Simulation summary

Compound, System, Functional, Remark, Result
decomposition step of surface-bound cyclic CCH(O)CHCHCH to cyclic C(O)CCHCHCH plus adsorbed H on Cu(111), -, rev-vdW-DF2, -, C-H bond length in the transition state (breaking bond) 1.53 Å; TS imaginary mode frequency with a frozen slab (absolute value) 798 cm^-1; transition-state net Bader charge of the adsorbate -0.95 e; ΔZPE‡ (forward) -0.18 eV
the reaction CH2C(O)CHCHCHC* → CH2C(O)CCHCHC* + H* on Pt(111), -, rev-vdW-DF2, -, C-H bond length in the transition state (breaking bond) 1.62 Å; TS imaginary mode frequency with a frozen slab (absolute value) 818 cm^-1; transition-state net Bader charge of the adsorbate -0.19 e; ΔZPE‡ (forward) -0.20 eV
the reaction Zr(C2H5)Br3* → Zr(C2H4)Br3* + H* on Al-terminated D023-ZrAl3(110), -, rev-vdW-DF2, "the barrier may be too low, as DFT didn't follow the whole path", C-H bond length in the transition state (breaking bond) 1.57 Å; TS imaginary mode frequency with a frozen slab (absolute value) 601 cm^-1; transition-state net Bader charge of the adsorbate -1.22 e; ΔZPE‡ (forward) -0.12 eV
"cleavage of hydrogen from surface-bound CH3CHC, with CH2CHC and H both staying adsorbed, on Mo5Si3(110) terminated by silicon", -, rev-vdW-DF2, -, C-H bond length in the transition state (breaking bond) 1.69 Å; TS imaginary mode frequency with a frozen slab (absolute value) 790 cm^-1; transition-state net Bader charge of the adsorbate -1.50 e; ΔZPE‡ (forward) -0.17 eV
elementary step CH3CH(CH3)OH* → CH3CH(CH2)OH* + H* on CH2CHCH2-covered Ru(0001) with 2.9 preadsorbed CH2CHCH2 per nm², 1.02 nm² of surface per periodic cell, rev-vdW-DF2, -, C-H bond length in the transition state (breaking bond) 1.50 Å; TS imaginary mode frequency with a frozen slab (absolute value) 944 cm^-1; transition-state net Bader charge of the adsorbate -0.16 e; ΔZPE‡ (forward) -0.14 eV
reaction Me-amd* → CH3NC(CH3)NCH2* + H* on Al/Cu-terminated η2-CuAl(001) (axes b < c < a), "Me-amd: N,N'-dimethylacetamidinate", rev-vdW-DF2, -, C-H bond length in the transition state (breaking bond) 1.61 Å; TS imaginary mode frequency with a frozen slab (absolute value) 962 cm^-1; transition-state net Bader charge of the adsorbate -1.50 e; ΔZPE‡ (forward) -0.21 eV
the reaction CH3CHCHC* → CH2CHCHC* + H* on Al-terminated Ni2Al3(10-11), -, rev-vdW-DF2, -, C-H bond length in the transition state (breaking bond) 1.66 Å; TS imaginary mode frequency with a frozen slab (absolute value) 968 cm^-1; transition-state net Bader charge of the adsorbate -2.79 e; ΔZPE‡ (forward) -0.17 eV
reaction Ru(C6H6)(chd)* → Ru(cyclo[CH2CHCHCHCHCH])(C6H6)* + H* on Al-terminated RuAl(100) precovered with 16.1 H per nm², "1.61 nm² cell, chd: 1,3-cyclohexadiene", rev-vdW-DF2, DFT didn't follow the whole path, C-H bond length in the transition state (breaking bond) 1.93 Å; TS imaginary mode frequency with a frozen slab (absolute value) 356 cm^-1; transition-state net Bader charge of the adsorbate -1.70 e; ΔZPE‡ (forward) -0.21 eV
the reaction CH2CHCHCH2* + O* → CH2CHCHCH* + OH* on Ir(100), -, rev-vdW-DF2, -, "C-H bond length in the transition state (breaking bond) 1.47 Å; H–O distance in the transition state, forming bond 1.14 Å; TS imaginary mode frequency with a frozen slab (absolute value) 892 cm^-1; transition-state net Bader charge of the adsorbate -0.83 e; ΔZPE‡ (forward) -0.21 eV"
the reaction Ni(acac)2* → Ni(CH3C(O)CC(CH3)O)(acac)* + H* on Al/Ni-terminated NiAl(110) precovered with 11.0 H per nm², "1.64 nm² cell, acac: acetylacetonate", rev-vdW-DF2, -, C-H bond length in the transition state (breaking bond) 1.62 Å; TS imaginary mode frequency with a frozen slab (absolute value) 849 cm^-1; transition-state net Bader charge of the adsorbate -1.47 e; ΔZPE‡ (forward) -0.16 eV
the reaction CH2CHCCH* → CHCHCCH* + H* on Rh(100), -, rev-vdW-DF2, -, C-H bond length in the transition state (breaking bond) 1.62 Å; TS imaginary mode frequency with a frozen slab (absolute value) 776 cm^-1; transition-state net Bader charge of the adsorbate -0.50 e; ΔZPE‡ (forward) -0.13 eV
dissociation of adsorbed CH3CH2OH to adsorbed CH2CH2OH and H on Mo(110) with 2.3 preadsorbed acetylacetonate ligands per nm², "1.75 nm² cell, acac: acetylacetonate", rev-vdW-DF2, the layer has a lower arrangement that the search missed, C-H bond length in the transition state (breaking bond) 1.53 Å; TS imaginary mode frequency with a frozen slab (absolute value) 1048 cm^-1; transition-state net Bader charge of the adsorbate -0.35 e; ΔZPE‡ (forward) -0.15 eV
reaction cyclo[CH2CHCHCHCHCH]* → C6H6* + H* on Si/Ti-terminated C54-TiSi2(131) (axes a < b < c), -, rev-vdW-DF2, -, C-H bond length in the transition state (breaking bond) 1.23 Å; TS imaginary mode frequency with a frozen slab (absolute value) 290 cm^-1; transition-state net Bader charge of the adsorbate -0.48 e; ΔZPE‡ (forward) -0.10 eV
reaction Ni(CH2CHCH2)(Cp)* → Ni(CH2CCH2)(Cp)* + H* on Ni-terminated δ-Ni2Si(100) (axes b < a < c) precovered with 22.9 Ni per nm², 1.05 nm² of surface per periodic cell, rev-vdW-DF2, the program warned about an electronic state, C-H bond length in the transition state (breaking bond) 1.60 Å; TS imaginary mode frequency with a frozen slab (absolute value) 979 cm^-1; transition-state net Bader charge of the adsorbate -0.64 e; ΔZPE‡ (forward) -0.14 eV
Rh(CH2CHCH2)(CO)2* → Rh(CH2CHCH)(CO)2* + H* on Al/Rh-terminated RhAl(110) with 5.9 preadsorbed CH3 per nm², 1.01 nm² of surface per periodic cell, rev-vdW-DF2, "the barrier may be too high, as the path starts above the reactants' lowest state; the layer rearranges into a higher form than its reference, and a lower one may exist", C-H bond length in the transition state (breaking bond) 1.55 Å; TS imaginary mode frequency with a frozen slab (absolute value) 794 cm^-1; transition-state net Bader charge of the adsorbate -0.79 e; ΔZPE‡ (forward) -0.14 eV
CH3C(CH2)NCCH3* → CH3CNC(CH2)CH2* + H* on Co/Si-terminated CoSi2(110), -, rev-vdW-DF2, -, C-H bond length in the transition state (breaking bond) 1.48 Å; TS imaginary mode frequency with a frozen slab (absolute value) 786 cm^-1; transition-state net Bader charge of the adsorbate -1.83 e; ΔZPE‡ (forward) -0.16 eV